Computed values

At the HSE06 ΔSCF on r2SCAN geometries level, a Ga atom (neighbours O at 1.86, 1.89, 1.94, 2.07 and 2.08 Å; nearest metal Ga at 3.05 Å; 2.65 Å from the defect) at interstitial H (charge +1; as a hydroxyl; nearest metals Ga at 2.4 Å, Ga at 2.7 Å, Zn at 2.7 Å, Ga at 2.8 Å and Ga at 3.2 Å) in amorphous InGaZnO4 (remark: not checked against measurements; a learned potential made the glass; includes a lasting rearrangement of the glass; without the cell's charged background, about 0.2 eV higher per unit of positive charge) shows a core-electron binding energy shift ΔCEBE of Ga 2p from the Ga mean in the defect-free film of 0.48 eV.